* rhombohedral InBi2Te4 in #166, neutral Te vacancy defect (VTe) (3-fold site), 28-atom supercell, elemental reference states: LDA (remark: doubtful: it includes the strain energy of another functional's geometry) formation enthalpy 1.43 eV
* tetragonal Ge2Si3 in #119, neutral Si self-interstitial (Si_i), in the germanium-rich limit, using a cell of 30 atoms: GGA-PBEsol formation enthalpy 3.12 eV
* In2Ga5P2As5 in Cm, neutral In vacancy (next to 1 As and 3 P), 42-atom cell, from the pure elements: GGA-PBEsol formation enthalpy 3.74 eV
* cubic Fr2NaAsBr6 in #225, neutral Fr vacancy defect (VFr), 40-atom supercell, elemental reference states: optPBE-vdW formation enthalpy 5.15 eV
* tetragonal Cs2HfBrI5 in #107, neutral I-on-Hf antisite defect (IHf), 36-atom supercell, elemental reference states: HSE06 (remark: doubtful: it includes the strain energy of another functional's geometry) formation enthalpy 7.56 eV
* tetragonal ThRuSi3 in #107, neutral Ru-on-Th antisite defect (RuTh), 25-atom supercell, elemental reference states: HSE06 (remark: doubtful: it includes the strain energy of another functional's geometry) formation enthalpy 4.27 eV
* La2MnRh4Ge3 in P-4m2, neutral Rh vacancy (site 3 of 3), 30-atom cell, from the pure elements: PET-OMat-S (machine-learned potential) (remark: not the ground state) formation enthalpy 1.56 eV
* orthorhombic Zr5C4N in #71, neutral Zr vacancy defect (VZr) (site 3 of 3), 30-atom supercell, elemental reference states: optB86b-vdW (remark: doubtful: it includes the strain energy of another functional's geometry) formation enthalpy 7.86 eV
* monoclinic MgCd3Zn2O6 in #6, neutral Zn-on-Cd antisite defect (ZnCd) (site 2 of 3), 24-atom supercell, elemental reference states: vdW-DF2 (remark: doubtful: it includes the strain energy of another functional's geometry) formation enthalpy -1.67 eV
* monoclinic Rb2OsO2F4 in #12, neutral F vacancy defect (VF), 36-atom supercell, elemental reference states: r²SCAN formation enthalpy 4.18 eV
* cubic Li2CaGe in #225, neutral Li self-interstitial (Li_i), 64-atom supercell, elemental reference states: vdW-DF-cx (remark: doubtful: it includes the strain energy of another functional's geometry) formation enthalpy 2.79 eV
* trigonal Sc2AuGa3 in #156, neutral Au vacancy defect (VAu), 36-atom supercell, elemental reference states: HSE06 (remark: doubtful: it includes the strain energy of another functional's geometry) formation enthalpy 2.63 eV